Computed values

Compound	Symmetry	System	Theory	Remark	Result	expt.
TaSb2VO10	No. 38	-	DFT (PBEsol)	-	harmonic mean of the directional hole effective masses 2.027 mₑ	-
zinc indate	No. 62	at 3 gigapascals	HSE06@PBE	-	calculated VBM–CBM gap 2.19 eV	-
FeMn3Zn4	P4/mmm	+3% biaxial strain in the (001) plane	LAK	-	electronic density of states near the Fermi level (within about 0.2 eV) 0.385 states/eV per atom; near-E_F spin polarization -3.45 %; highest spin moment of any atom 3.718 μB	-
Pb2HfTiO6	No. 99	-	DFT (PBE)	-	calculated VBM–CBM gap 2.45 eV	-
La2Y3LuO9	No. 8	(100) plane strained biaxially by -1%	DFT (PBE)	-	lattice parameter along the a axis 14.46 Å; unit-cell parameter b 3.547 Å; length of lattice vector c 8.714 Å; crystallographic density D_x 6.514 g/cm^3; ⟨d_NN⟩ 2.279 Å; minimum distance from La to its nearest neighbors 2.314 Å	-
delta′-niobium(III) nitride	No. 194	-	DFT (PBE)	-	electronic density of states near the Fermi level (within about 0.2 eV) 0.205 states/eV per atom; ⟨v_F⟩ 4.462 10⁵ m/s	-
CsCl-type HgMn	No. 221	-	LDA (VWN)	-	electronic density of states near the Fermi level (within about 0.4 eV) 0.644 states/eV per atom; highest spin moment of any atom 3.625 μB	ordered moment = 3.9 μB (for Mn, neutron diffraction)
PtAg3	No. 221	-	WC	doubtful	electronic density of states near the Fermi level (within about 0.2 eV) 0.306 states/eV per atom	-